Computed values

* gaseous RuHF4: ωB97M-V//ωB97X-D3(BJ) ground-state spin multiplicity (2S+1) 4
* surface dissociation step SiHI2* + * → SiI2* + H* on Co/Si-terminated CoSi2(110): harmonic transition-state theory on RPBE//rev-vdW-DF2 (remark: an adsorbate has partly split) log10 of the backward rate constant in site⁻¹ s⁻¹ at 300 °C and unit coverages 12.0
* amorphous indium zinc oxide with an atomic In:Zn ratio of 1:3, O atom (bonded to 1 In and 3 Zn at 1.89 to 2.41 Å), no defects, quench #4: HSE06 on r²SCAN geometries (remark: such values missed their lab check; a learned potential made the glass; the sign means little, as η is near 1) ¹⁷O NMR quadrupolar coupling parameter C_Q 1.36 MHz
* scission of surface-bound Mo(PF3)3 into surface-bound Mo(PF3)2 and PF3 on Mo(110): r²SCAN+rVV10//rev-vdW-DF2 (remark: the same calculation in rev-vdW-DF2 missed its lab check; the saddle is mainly another motion than the bond's breaking) activation energy from the adsorbed reactant 0.50 eV